Calculated properties

Q: What does LAK give for H_O in a stack of (010)-oriented m-HfO₂ between (001)-oriented TiN electrodes with an O excess of 3.7 nm⁻² (in monoclinic HfO₂, 10.0 Å from the outermost electrode layer at interface 1, site with 3 Hf nearest neighbours, areal density 9.4×10¹³ cm⁻²) (remark: one site in one model; includes a wider rearrangement of the stack; not checked against measurements)?
A: The formation energy at the electrode's Fermi level (against H2 molecules and O2 molecules) is 4.76 eV.